Within r2SCAN+rVV10, monoclinic KMgAsSe3 (space group P2_1/m, #11) is found to have an effective mass of electrons along the crystallographic b axis of 0.12 m₀, an electron mass 3° off the a-axis of 0.70 m₀ and an electron effective mass at 3° from c* of 5.5 m₀.
Within r2SCAN+rVV10, monoclinic LaAsSe (space group P2_1/m, #11) is found to have a mean atomic volume of 25 A^3/atom.
Within r2SCAN, monoclinic calcium platinum indium oxide (Ca2PtInO6) (space group P2_1/c, #14) is found to have a Pt 5d orbital occupancy per atom of 7.3, a mean energy of the filled platinum 5d states measured from the Fermi level of -4.23 eV, an In 5s orbital occupancy per atom of 0.5, a mean energy of the filled indium 5s states measured from the Fermi level of -5.79 eV, an In 5p orbital occupancy per atom of 0.7 and a mean energy of the filled indium 5p states measured from the Fermi level of -3.97 eV.
monoclinic Ag2Au4In3 intermetallic (space group C2/m, #12) was studied in r2SCAN, where its single-crystal elastic constant C11 equals 160 GPa, its single-crystal elastic constant C12 equals 84.7 GPa, its single-crystal elastic constant C13 equals 80.4 GPa, its single-crystal elastic constant C22 equals 84.2 GPa, its single-crystal elastic constant C23 equals 86.3 GPa and its single-crystal elastic constant C33 equals 115 GPa.